Compound	Symmetry	Functional	Remark	Energy of mixing from InSb and GaSb in the F-43m structure [meV/atom]
ordered In$_{0.75}$Ga$_{0.25}$Sb	P$\bar{4}$3m, #215	LDA	-	10.86
CuAu-ordered In$_{0.5}$Ga$_{0.5}$Sb	-	LDA	doubtful: it includes the strain energy of another functional's geometry	15.03